DFT results

Crystal & Space group & Case & Functional & Remark & Result \\
\hline
CuPd & No. 221 & in tension along [111], other stresses relaxed & PBEsol & past the first instability in r2SCAN & true tensile stress (at 10% tensile strain) 15.6 GPa; true tensile stress (at 12.5% tensile strain) 17.2 GPa; true tensile stress (at 15% tensile strain) 18.1 GPa; true tensile stress (at 17.5% tensile strain) 18.6 GPa; true tensile stress (at 20% tensile strain) 18.7 GPa; true tensile stress (at 22.5% tensile strain) 18.6 GPa \\
LiTaO3 & R3c & LiNbO3-type structure, in tension along [10-11], other stresses relaxed & RPBE & the structure may change to another form before the highest stress; past the first instability in r2SCAN & true tensile stress (at 10% tensile strain) 7.62 GPa; true tensile stress (at 12.5% tensile strain) 8.64 GPa \\
AlAs & No. 216 & under a constant hydrostatic pressure of 8 GPa, in tension along [100], other stresses relaxed, stress and strain counted from the hydrostatic state & RPBE & past the first instability in r2SCAN & true tensile stress (at 22.5% tensile strain) 22.4 GPa; true tensile stress (at 25% tensile strain) 24.4 GPa; true tensile stress (at 27.5% tensile strain) 25.5 GPa; true tensile stress (at 28.9% tensile strain) 25.7 GPa; true tensile stress (at 30% tensile strain) 25.6 GPa; true tensile stress (at 31.2% tensile strain) 24.9 GPa \\
O$_{2}$Si & No. 92 & α-cristobalite structure, in tension along [110], other stresses relaxed & RPBE & past the first instability in r2SCAN & true tensile stress (at 17.5% tensile strain) 15.1 GPa; true tensile stress (at 20% tensile strain) 18.4 GPa; true tensile stress (at 22.5% tensile strain) 22.0 GPa; true tensile stress (at 25% tensile strain) 25.6 GPa; true tensile stress (at 27.5% tensile strain) 29.4 GPa; true tensile stress (at 30% tensile strain) 33.3 GPa \\
NTi & No. 225 & ordered alloy with boron at a site fraction x = 1/8 on the nitrogen sublattice, neutral Ti8N7B cell of symmetry Fm-3m, in tension along [100], other stresses relaxed & r2SCAN & - & true tensile stress (at 15% tensile strain) 30.9 GPa; true tensile stress (at 17.5% tensile strain) 30.5 GPa; true tensile stress (at 20% tensile strain) 29.6 GPa \\
InAs & F-43m & under a constant hydrostatic pressure of 4 GPa, in tension along [100], other stresses relaxed, stress and strain counted from the hydrostatic state & r2SCAN & - & true tensile stress (at 1% tensile strain) 0.52 GPa; true tensile stress (at 2.5% tensile strain) 1.33 GPa; true tensile stress (at 5% tensile strain) 2.82 GPa; true tensile stress (at 7.5% tensile strain) 4.47 GPa; true tensile stress (at 10% tensile strain) 6.22 GPa; true tensile stress (at 12.5% tensile strain) 8.06 GPa \\
Se$_{2}$W & No. 194 & 2H polytype, in tension along [10-10], other stresses relaxed & rev-vdW-DF2 & - & true tensile stress (at 30% tensile strain) 22.7 GPa; true tensile stress (at 32.5% tensile strain) 22.0 GPa \\
Mo & No. 229 & ordered alloy with copper at a site fraction x = 1/16 on the molybdenum sublattice, neutral Mo15Cu cell of symmetry Pm-3m, in tension along [100], other stresses relaxed & PBEsol & - & true tensile stress (at 11.9% tensile strain) 23.9 GPa; true tensile stress (at 12.5% tensile strain) 23.7 GPa; true tensile stress (at 13.8% tensile strain) 22.9 GPa; true tensile stress (at 15% tensile strain) 21.3 GPa \\
RhSi & No. 198 & B20 structure, in tension along [100], other stresses relaxed & r2SCAN & - & true tensile stress (at 1% tensile strain) 2.16 GPa; true tensile stress (at 2.5% tensile strain) 4.93 GPa; true tensile stress (at 3.8% tensile strain) 6.68 GPa; true tensile stress (at 4.4% tensile strain) 7.23 GPa; true tensile stress (at 5% tensile strain) 7.65 GPa; true tensile stress (at 5.4% tensile strain) 7.69 GPa \\
Al$_{3}$Ni & No. 62 & cementite-type structure, axes c < a < b, in tension along [001], other stresses relaxed & RPBE & - & true tensile stress (at 1% tensile strain) 1.28 GPa; true tensile stress (at 2.5% tensile strain) 2.87 GPa; true tensile stress (at 5% tensile strain) 5.40 GPa; true tensile stress (at 7.5% tensile strain) 7.42 GPa; true tensile stress (at 10% tensile strain) 8.00 GPa; true tensile stress (at 12.5% tensile strain) 8.56 GPa \\
W & No. 229 & ordered alloy with molybdenum at a site fraction x = 1/16 on the tungsten sublattice, neutral W15Mo cell of symmetry Pm-3m, in tension along [100], other stresses relaxed & RPBE & - & true tensile stress (at 1% tensile strain) 3.74 GPa; true tensile stress (at 2.5% tensile strain) 8.87 GPa; true tensile stress (at 5% tensile strain) 16.4 GPa; true tensile stress (at 7.5% tensile strain) 22.6 GPa; true tensile stress (at 10% tensile strain) 26.1 GPa; true tensile stress (at 12.5% tensile strain) 27.2 GPa \\
CoAl & Pm-3m & under a constant hydrostatic tension of 2 GPa, in tension along [111], other stresses relaxed, stress and strain counted from the hydrostatic state & r2SCAN & run without spin, though a magnetic state lies lower at the highest stress & true tensile stress (at 1% tensile strain) 3.59 GPa; true tensile stress (at 2.5% tensile strain) 8.40 GPa; true tensile stress (at 5% tensile strain) 15.1 GPa; true tensile stress (at 7.5% tensile strain) 20.2 GPa; true tensile stress (at 10% tensile strain) 24.2 GPa; true tensile stress (at 12.5% tensile strain) 27.1 GPa \\